Within HSE, an O monovacancy (V_{O}) in GaAl7O12 [R-3] (Wyckoff position 18f (0.0, 0.16, 0.25)) (remark: further charges may be stable) is found to have a ZPL energy for hole capture by the 0 charge state of 3.92 eV, a lattice relaxation energy for hole capture by the 0 charge state of 1.53 eV, an average vibrational quantum for hole capture by a center of charge 0 of 68 meV, a lower bound on the Huang–Rhys factor S for hole capture in charge state 0 of 22.4, a crossing-point barrier for nonradiative multiphonon hole capture by the center in charge state 0 of 0.93 eV and an emission peak energy for radiative hole capture in charge state 0 of 2.38 eV. Within r²SCAN, the CdZr4(PO4)6(0001) surface [R-3] (terminated by Zr over 3 O, from the bulk band edges) is found to have an E_vac − E_CBM of 3.0 eV.